At the optB86b-vdW level, P on the S site (site 3 of 3) in ordered MoS1.5Se0.5 (P3m1, #156) (1/12 substitution) (remark: doubtful: it includes the strain energy of another functional's geometry) shows an energy of substitution of 1.73 eV. At the MACE-MPA-0 (machine-learned potential) level, Sb on the Ge site (site 1 of 12) in Ge3C (Cm, #8) (1/36 substitution) shows an energy of substitution of 0.55 eV. According to PET-OMat-S (machine-learned potential), Pb on the Mo site (next to 4 Mo and 4 W) in WMo2 (C2/m, #12) (1/24 substitution) has an energy of substitution of 2.94 eV. According to MACE-MPA-0 (machine-learned potential), Hf on the Zr site in Zr2HCl (P-4m2, #115) (1/16 substitution) (remark: doubtful: it relaxed to a cell whose proportions differ from the given one's by over 8%) has an energy of substitution of 0.14 eV. At the MACE-MPA-0 (machine-learned potential) level, N on the C site (site 4 of 4) in Sn2Si3C4Ge (Cm, #8) (1/12 substitution) shows an energy of substitution of -1.14 eV. According to DFT-PBEsol, Pb substituting for Sc in Sc2PCl3 (P4/mmm) (1 in 8) has an energy of substitution of 4.35 eV. According to DFT-PBEsol, O on the N site in Li5NCl2 (R-3m, #166) (1/4 substitution) has an energy of substitution of -2.14 eV. At the PET-OMat-S (machine-learned potential) level, Hf on the Zr site in Ba2ZrTiO6 (P4mm, #99) (1/4 substitution) shows an energy of substitution of -0.40 eV. At the MACE-MPA-0 (machine-learned potential) level, Zr on the Ta site in TiTaC2 (R-3m, #166) (1/8 substitution) shows an energy of substitution of -0.33 eV. At the SevenNet-l3i5+D3(BJ) (machine-learned potential) level, Cl on the O site (site 3 of 4) in K6Si2O7 (P2_1/c, #14) (1/14 substitution) shows an energy of substitution of 1.64 eV. At the DFT-r2SCAN level, Cu on the Ni site in CsCl-type NiGa (1/16 substitution) shows an energy of substitution of 0.70 eV. According to vdW-DF, Bi on the S site (site 1 of 5) in Nb2W2S5Se3 (P3m1, #156) (1/15 substitution) (remark: doubtful: it includes the strain energy of another functional's geometry) has an energy of substitution of 2.55 eV. According to DFT-PBEsol, Bi substituting for Se in Cd2HgSeTe2 (P3m1) (1 in 4) has an energy of substitution of 2.02 eV. According to r²SCAN+D3(BJ), Bi on the Sn site (site 2 of 2) in a sheet of ordered Sn0.75Si0.25S2 (1/6 substitution) (remark: doubtful: it includes the strain energy of another functional's geometry) has an energy of substitution of 1.53 eV. At the PBE+D3 level, Al on the Si site in β-silicon nitride (1/12 substitution) (remark: doubtful: it includes the strain energy of another functional's geometry) shows an energy of substitution of 1.17 eV. According to DFT-PBE, Nb on the W site in WMoS2Te2 (P3m1, #156) (1/4 substitution) (remark: doubtful: it includes the strain energy of another functional's geometry) has an energy of substitution of -1.18 eV. According to DFT-PBEsol, S on the I site in Cs3RbBr2I2 (R-3m, #166) (1/8 substitution) has an energy of substitution of 2.89 eV. At the DFT (LDA) level, Cd substituting for Hg in HgZn4Te5 (I-4) (1 in 4) (remark: doubtful: it includes the strain energy of another functional's geometry) shows an energy of substitution of -0.23 eV. At the DFT-PBEsol level, Si on the Ga site (site 2 of 2) in Sc3InGa2N6 (Cm, #8) (1/4 substitution) shows an energy of substitution of -0.25 eV. According to DFT-r2SCAN, N substituting for O in alpha-quartz SiO2 (P3221) (1 in 18) (remark: doubtful: it includes the strain energy of another functional's geometry) has an energy of substitution of 5.22 eV. According to r²SCAN+D3(BJ), Br on the Se site (site 1 of 2) in Mo2SSe2Te (P3m1, #156) (1/8 substitution) has an energy of substitution of 1.11 eV. At the DFT-r2SCAN level, Er on the Al site (site 1 of 3) in Al6P2NAs3 (P31m, #157) (1/18 substitution) shows an energy of substitution of -0.88 eV. According to PET-MAD-S 1.6+D3(BJ) (machine-learned potential), In on the Cd site (next to 4 Te) in ZnCd3Se2Te2 (P3m1, #156) (1/12 substitution) has an energy of substitution of 0.23 eV. According to SevenNet-0 (machine-learned potential), O on the N site (next to 4 Sc and 2 Y) in Y2Sc3N5 (Immm, #71) (1/15 substitution) has an energy of substitution of -3.05 eV.